Compound, Space group, Case, expt., Theory, Remark, EA [eV]
GaAl4PAs4, Imm2, "(100) surface, 4.0 Å film", -, HSE06, -, 3.44
PdHo2BaO5(101), "P4/mbm, #127", 4.3 Å thick film, -, PBEsol, -, 3.23
Pt2Se3Te, "Pm, #6", "two-dimensional (2D) nanosheet, 1L nanosheet", -, HSE12s, doubtful: this k-mesh is coarse for a metal, 4.03
scheelite-type CsTcO4, I41/a, "(001) surface, 10.4 Å film", -, PBEsol, -, 3.71
β-HfSrS3(100), -, 14.1 Å thick film, -, r2SCAN, -, 4.26
Bi2BaF12, "P-1, #2", "two-dimensional (2D) nanosheet, 2 layers thick", -, HISS, -, 7.27
Sb2Se3(010), "P21/m, #11", 6.0 Å thick film, Sb2Se3 (Pnma): electron affinity 4.15 eV, SOGGA, -, 4.58
CdRb2FCl3(100), "Immm, #71", 11.1 Å thick film, -, PBEsol, -, 2.70
CoPSe(001), "Pbca, #61", 16.6 Å thick film, -, r2SCAN, -, 4.57
NbLaNaKO5(100), "P4/nmm, #129", 5.8 Å thick film, -, r2SCAN, -, 1.84
HgCd2O3(11-20), "R-3m, #166", 5.1 Å thick film, -, r2SCAN+rVV10, -, 4.48
Sn2ZrS4Se2, "C2/m, #12", "two-dimensional (2D) nanosheet, 2 layers thick", -, BEEF-vdW, -, 5.84
TaAsO5(100), "P4/n, #85", 10.0 Å thick film, -, HSE06, -, 4.76
Ge2STe(100), "P21/m, #11", 5.8 Å thick film, -, TASK, doubtful: the cell's symmetry or starting geometry may have kept it from a lower structure, 2.85
ZnHgS2(010), "Pmc21, #26", 13.8 Å thick film, -, TASK, -, 3.92
Al3InPAs3(11-20), "R3m, #160", 6.1 Å thick film, -, PBEsol, -, 5.01
MnK2Cl4Br2(101), "I4/mmm, #139", 5.7 Å thick film, -, vdW-DF-C09, -, 5.11
Al4GaAs4Sb(100), "I-4m2, #119", 6.1 Å thick film, -, r2SCAN, -, 4.93
CuAuBa2As2(11-20), "P-6m2, #187", 8.8 Å thick film, -, r2SCAN, -, 2.61
MgAuBiTe3, P21/m, "(110) surface, 7.8 Å film", -, TM, -, 3.84
SnCs2Br4I2(100), "I4/mmm, #139", 15.9 Å thick film, -, HSE06, -, 4.88
perovskite SnCdO3(100), -, 11.2 Å thick film, -, HSE06, -, 4.81
CaSr2P4(010), "Fdd2, #43", 4.3 Å thick film, -, HSE06, -, 1.43
HfPt2S3Se3, -, sheet, -, r2SCAN+rVV10, doubtful, 4.94